Computed values

r2SCAN ΔSCF on HSE06 geometries gives an O atom (bonded to 1 Si at 1.70 Å and 2 Al at 1.90 to 1.96 Å; 2.7 Å from the defect's centre; 0.8 Å into the amorphous Al2O3 from the interface at the Si face (0001) of 4H-SiC) at interstitial H (charge -1; 2.8 Å into the amorphous Al2O3 from the interface at the Si face (0001) of 4H-SiC) in a stack of Al2O3/4H-SiC(0001) stack (remark: atoms' shifts narrowly missed their lab check; one small model of the interface; includes a wider rearrangement of the stack; atoms move off their sites) a core-level shift (CLS) of O 1s from its mean binding energy inside the pristine (defect-free) amorphous Al2O3 of -0.60 eV.
PBEsol ΔSCF on HSE06 geometries gives an O atom (bonded to 1 H at 0.97 Å and 2 Al at 1.83 to 1.91 Å; bonded to the added H; 2.6 Å into the amorphous Al2O3 from the interface) at an O vacancy with added 2 H (charge +2; 1.2 Å into the amorphous Al2O3 from the interface) in a stack of Al2O3 on InGaZn4O7 (both amorphous) (remark: atoms' shifts narrowly missed their lab check; one small model of the interface; includes a wider rearrangement of the stack) a core-level shift (CLS) of O 1s from its mean binding energy inside the pristine (defect-free) amorphous Al2O3 of 1.83 eV, an O 1s initial-state shift with respect to the average binding energy in the interior of the amorphous Al2O3 without the defect of 1.50 eV and a core-hole screening part of the oxygen 1s XPS peak shift from the mean position inside the defect-free amorphous Al2O3 layer of 0.33 eV.
r2SCAN ΔSCF on r2SCAN+rVV10 geometries predicts that an O atom (in HO2; bonded to H and O; accepting an H bond from O, donating an H bond to N) of the adsorbed product of the step NH2* + H2O2 → OOH* + NH3 on amorphous Si2N2O surface bearing 1.7 NH2, 3.4 OH and 3.4 NH nm⁻² (coverage 0.85 per nm²) (remark: not checked against measurements; one small patch, and a learned potential made the glass; the surface is metastable, as it has a lower form; the product may have lower forms; less sure, as electrons probably drifted into a level that the hole pulls down) has a chemical shift ΔEb of the O 1s photoelectron line, referred to O attached to H and a second O in gas-phase H2O2 of -2.22 eV and an O 1s final-state shift referenced to the O bonded to O and H in H2O2(g) of -2.18 eV.
LAK ΔSCF on r2SCAN geometries gives an O atom (neighbours Ga at 1.79 Å (which has 4 O), Ga at 1.89 Å (5 O), In at 2.13 Å (6 O); 3.44 Å from the defect) at an O vacancy holding two H (charge 0; as two H on metals; the missing O was bonded to 1 In, 2 Ga and 1 Zn; nearest metals Ga at 1.7 Å, Zn at 1.8 Å, In at 2.2 Å, Ga at 3.1 Å and In at 3.7 Å) in amorphous indium gallium zinc oxide with an atomic ratio of In:Ga:Zn = 2:1:1 (remark: not checked against measurements; a learned potential made the glass) a ΔEB(O 1s) with respect to the pristine-film O average of -0.30 eV.
PBEsol ΔSCF on r2SCAN+rVV10 geometries gives an O atom (in OH; bonded to H, and to Si of the surface; donating an H bond to O; one of 2 alike) of reacted H2O2 (split into 2 × OH (on Si)) on hydrogen-passivated Si(110) surface with one H per outermost Si atom (coverage 0.80 per nm²) (remark: not checked against measurements; other products may be lower) a chemical shift ΔEb of the O 1s photoelectron line, referred to O attached to H and a second O in gas-phase H2O2 of -4.59 eV.
r2SCAN ΔSCF on HSE06 geometries predicts that an O atom (bonded to 3 Hf at 2.01 to 2.09 Å; 2.4 Å from the defect's centre; 3.3 Å into the monoclinic HfO2 from the interface) at an O vacancy (charge 0; 2.5 Å into the monoclinic HfO2 from the interface) in a stack of monoclinic HfO2(001) on amorphous SiO2 (remark: atoms' shifts narrowly missed their lab check; one small model of the interface) has a defect-induced shift in the O 1s binding energy of the same atom of 0.03 eV.
PBEsol ΔSCF on r2SCAN geometries predicts that a pair made of a phosphorus substitutional on silicon and a lanthanum substitutional on zirconium in ZrSiO4 [No. 141] (charge 0, atom: O with 1 P at 1.53 Å, 1 Zr at 2.26 Å and 1 La at 2.51 Å, 1.5 Å from the defect) (remark: such values missed their lab check) has an O 1s core-level shift relative to the perfect crystal of 0.80 eV.
r2SCAN ΔSCF predicts that an O atom (neighbours Ga at 1.85 Å (which has 4 O), In at 2.12 Å (5 O), In at 2.14 Å (7 O)) in amorphous indium-gallium oxide (3:1 In:Ga) (defect-free, quenched sample 5) (remark: not checked against measurements; a learned potential made the glass) has a ΔEB(O 1s) with respect to the pristine-film O average of 0.02 eV.
PBEsol ΔSCF on HSE06 geometries gives an O atom (bonded to 3 Al at 1.78 to 1.84 Å; 4.6 Å from the defect's centre; 3.6 Å into the amorphous Al2O3 from the other interface) at an O vacancy (charge +2; 5.4 Å into the amorphous Al2O3 from the interface) in a stack of amorphous-Al2O3/β-Ga2O3(-201) stack (remark: atoms' shifts narrowly missed their lab check; one small model of the interface; the glass has partly ordered; includes a wider rearrangement of the stack; atoms move off their sites; includes this model's interface dipole) a ΔBE of the O 1s level relative to the mean β-Ga2O3 line without the defect of 1.20 eV, an initial-state part of the O 1s shift (relative to the mean line inside the β-Ga2O3 without the defect) of 0.17 eV and a final-state (screening) part of the O 1s shift (relative to the mean line inside the β-Ga2O3 without the defect) of 1.03 eV.
r2SCAN ΔSCF gives an O atom (of a hydroxyl; neighbours Zn at 2.00 Å (which has 5 O), Zn at 2.03 Å (4 O), Zn at 2.04 Å (3 O); H at 0.996 Å; 1.0 Å from the defect) at interstitial H (charge -1; as a hydroxyl; nearest metals Zn at 2.2 Å, Ga at 2.5 Å, Zn at 2.5 Å, Zn at 2.7 Å and Ga at 3.0 Å) in amorphous gallium-zinc oxide (1:1 Ga:Zn) (remark: a learned potential made the glass; metals trap two of the electrons; without the cell's charged background, about 0.2 eV higher per unit of positive charge) a ΔEB(O 1s) with respect to the pristine-film O average of 0.04 eV.
r2SCAN ΔSCF on r2SCAN+rVV10 geometries gives an O atom (bonded to S, and to Ru of the surface) of intact adsorbed SOCl2 on (2×2)-O/Ru(0001) (0.25 ML, hcp hollow) (coverage 0.99 per nm²) (remark: not checked against measurements; at best metastable, as a reacted form is lower) an O 1s binding energy shift relative to O bonded to S in gas-phase SOCl2 (work function of the adsorbate-free surface added) of -2.12 eV, an O 1s BE shift, initial-state part (adsorbate-free surface WF added, reference: O bonded to S in gas-phase SOCl2) of 0.70 eV and an electronic relaxation part of the work-function-corrected oxygen 1s XPS shift vs. O attached to S in SOCl2 vapour (Φ of the adsorbate-free surface added) of -2.82 eV.
PBEsol ΔSCF on r2SCAN+rVV10 geometries predicts that an O atom (in C4H12NO3Si; bonded to H and O; donating an H bond to O) of the adsorbed product of the step O-SiH2(NEt2)* + O3 → O-SiH(NEt2)(OOOH)* (earlier: SiH2(NEt2)2 binds at O-H and loses NEt2 as HNEt2) on α-cristobalite SiO2(101) slab with single (Q3) silanols at a coverage of 4.9 nm⁻² (coverage 0.61 per nm²) (remark: not checked against measurements; the product may have lower forms; less sure, as electrons probably drifted into a level that the hole pulls down) has an O 1s binding energy shift relative to O bonded to O in gas-phase O3 of -2.01 eV.
r2SCAN ΔSCF predicts that an O atom (neighbours Ga at 1.84 Å (which has 4 O), Ga at 1.91 Å (4 O), Ga at 2.01 Å (3 O); 2.95 Å from the defect) at an O vacancy (charge 0; the missing O was bonded to 3 Ga; nearest metals Ga at 1.4 Å, Ga at 1.5 Å, Ga at 2.3 Å, Ga at 3.3 Å and Ga at 3.3 Å) in amorphous Ga2O3 (remark: not checked against measurements; a learned potential made the glass) has a ΔEB(O 1s) with respect to the pristine-film O average of 0.41 eV.
LAK ΔSCF on r2SCAN geometries gives an O atom (neighbours Ga at 2.04 Å (which has 5 O), In at 2.07 Å (5 O), In at 2.24 Å (4 O), In at 2.27 Å (5 O); 2.57 Å from the defect) at an O vacancy holding one H (charge -1; as H on metal; the missing O was bonded to 4 In; nearest metals In at 2.1 Å, In at 2.2 Å, In at 2.3 Å, In at 2.4 Å and Ga at 2.7 Å) in amorphous In-Ga oxide (In:Ga = 2:1) (remark: not checked against measurements; a learned potential made the glass; it may ionize in a larger cell; metals trap two of the electrons, and in HSE06 such forms are almost never as stable as charge +1; without the cell's charged background, about 0.2 eV higher per unit of positive charge) a ΔEB(O 1s) with respect to the pristine-film O average of -0.08 eV.
HSE06 ΔSCF predicts that an O atom (bonded to 1 P at 1.63 Å and 1 Si at 1.65 Å with an angle of 153°; bonded to the added P; at the Si/SiO2 interface at the channel's lower face) at a Si dangling bond (backed by two Si and one O) with P in place of the Si (charge 0; 0.4 Å into the Si from the Si/SiO2 interface at the channel's lower face) in a stack of (001) silicon with HfO2 over an interlayer of SiO2 (remark: atoms' shifts narrowly missed their lab check; one small model of the interface) has an O 1s binding energy shift with respect to the average peak position within the amorphous SiO2 on top of the channel without the defect of -1.02 eV.
HSE06 ΔSCF predicts that an O atom (bonded to 2 Si at 1.56 to 1.65 Å with an angle of 172°; 4.4 Å from the defect's centre; 4.6 Å into the amorphous SiO2 from the interface) at an O vacancy (charge -2; 2.0 Å into the amorphous SiO2 from the interface) in a stack of SiO2/4H-SiC(11-20) stack (remark: atoms' shifts narrowly missed their lab check; one small model of the interface; its carriers may lie in a trap of the stack's own; the defect has rebonded away from its first site; not converged with the cell's size) has a core-level shift (CLS) of O 1s from its mean binding energy inside the pristine (defect-free) amorphous SiO2 of -2.04 eV.
HSE06 ΔSCF on r2SCAN geometries gives an O atom (neighbours Zn at 2.05 Å (which has 5 O), In at 2.07 Å (5 O), In at 2.20 Å (5 O), In at 2.38 Å (6 O); 3.78 Å from the defect) at an O vacancy (charge 0; the missing O was bonded to 3 In and 1 Zn; nearest metals Zn at 1.8 Å, In at 1.8 Å, In at 2.5 Å, In at 2.7 Å and Zn at 3.8 Å) in amorphous indium-zinc oxide (2:1 In:Zn) (remark: not checked against measurements; a learned potential made the glass) a ΔEB(O 1s) with respect to the pristine-film O average of 0.16 eV.
r2SCAN ΔSCF gives an O atom (neighbours Ga at 1.91 Å (which has 4 O), Ga at 1.94 Å (4 O), Zn at 2.04 Å (4 O), In at 2.28 Å (5 O); 3.13 Å from the defect) at an O vacancy holding one H (charge +1; as H on metal; the missing O was bonded to 2 In and 2 Zn; nearest metals In at 1.9 Å, Zn at 2.0 Å, Zn at 2.2 Å, In at 3.0 Å and Ga at 3.0 Å) in amorphous indium gallium zinc oxide with an atomic ratio of In:Ga:Zn = 1:1:4 (remark: not checked against measurements; a learned potential made the glass; without the cell's charged background, about 0.2 eV higher per unit of positive charge) a ΔEB(O 1s) with respect to the pristine-film O average of 0.80 eV.
PBEsol ΔSCF on r2SCAN+rVV10 geometries gives an O atom (bonded to H and C, and to In of the surface; donating an H bond to O) of intact adsorbed acetylacetone (enol) on clean bixbyite In2O3(111) surface (coverage 0.56 per nm²) (remark: not checked against measurements; at best metastable, as a reacted form is lower) an O 1s CLS relative to the O bonded to H and C in gas-phase acetylacetone (Hacac) of -1.31 eV.
HSE06 ΔSCF on r2SCAN+rVV10 geometries predicts that an O atom (bonded to C and Ti; accepting 2 H bonds from O; one of 4 alike) of intact adsorbed Ti(OMe)4 on hydroxylated α-Al2O3(0001) termination with 15.3 μ-OH/nm² (coverage 0.73 per nm²) (remark: not checked against measurements) has a core-level O 1s binding-energy shift (relative to O bonded to C and Ti in gaseous Ti(OMe)4) of -0.86 eV.
LAK ΔSCF on r2SCAN geometries predicts that an O atom (bonded to 1 Mg at 1.99 Å and 2 Zr at 2.00 to 2.05 Å; bonded to the added Mg; 4.2 Å into the monoclinic ZrO2(010) from the electrode's outer plane) at Mg on Zr's site (3.2 Å into the monoclinic ZrO2(010) from the electrode's outer plane) in a stack of m-phase ZrO2(010) film between TiN(001) contacts with 5.5 added oxygen atoms per square nanometer (remark: atoms' shifts narrowly missed their lab check; one small model of the interface; includes a wider rearrangement of the stack; the shift's zero is unsure by a few tenths of an eV) has an O 1s binding energy shift referenced to the average in defect-free monoclinic ZrO2(010) at 3–5.5 Å from the metal of -0.63 eV.
HSE06 ΔSCF on r2SCAN+rVV10 geometries gives an O atom (in C9H21O3Ti; bonded to C and Ti, and to Hf of the surface; one of 2 alike) of the adsorbed product of the step O-H* + Ti(OiPr)4 → O-Ti(OiPr)3* + iPrOH on hydroxylated m-HfO2(-111) slab with 2.3 singly coordinated and 2.3 bridge-bonded OH groups per nm² of surface (coverage 0.76 per nm²) (remark: not checked against measurements; the product may have lower forms) a ΔEB O 1s vs. gas-phase Ti(OiPr)4 O bonded to C and Ti of 0.15 eV.
PBEsol ΔSCF on r2SCAN geometries gives an O atom (bonded to 1 Si at 1.75 Å and 3 Hf at 2.17 to 2.35 Å; bonded to the added Si; 4.1 Å into the monoclinic HfO2(010) from the electrode's outer plane) at Si on Hf's site (3.2 Å into the monoclinic HfO2(010) from the electrode's outer plane) in a stack of monoclinic HfO2(010) sandwiched between Pt(111) electrodes (remark: atoms' shifts narrowly missed their lab check; one small model of the interface; atoms move off their sites) a defect-induced shift in the O 1s binding energy of the same atom of 1.28 eV, a ΔEB^initial(O 1s) vs. the same atom without the defect of 1.08 eV and a final-state term of ΔEB(O 1s) relative to the same atom in the defect-free model of 0.20 eV.
r2SCAN ΔSCF predicts that a pair made of a zirconium substitutional on lanthanum and a nitrogen substitutional on oxygen in hexagonal La2O3 (charge 0, on the O site with 4 La at 2.37 to 2.45 Å, atom: O with 1 Zr at 2.05 Å and 3 La at 2.46 to 2.61 Å, 2.0 Å from the defect) (remark: such values missed their lab check) has a ΔEB(O 1s) relative to the same site in the perfect lattice of 0.44 eV, an O 1s binding energy minus its site-averaged value in the defect-free lattice of 0.57 eV, an O 1s BE shift due to initial-state effects, relative to the same lattice site in the pristine bulk of 0.44 eV and a core-hole screening component of the oxygen 1s XPS chemical shift vs. the same crystallographic site in the defect-free crystal of 0.00 eV.